Computed values

dissociation of adsorbed NH₃ into adsorbed NH₂ and H on Cl-precovered Rh(211) (5.6 Cl atoms per nm²), 1.07 nm² of surface per periodic cell / r2SCAN+rVV10//rev-vdW-DF2 (remark: not checked against measurements; the slab's lower magnetic state isn't used) / reaction energy E_rxn, non-interacting separate adsorbates 0.56 eV
CF₂O* dissociation to CFO* + F* at the (100) surface of iridium / r2SCAN+rVV10//rev-vdW-DF2 (remark: not checked against measurements) / reaction energy E_rxn, non-interacting separate adsorbates -1.00 eV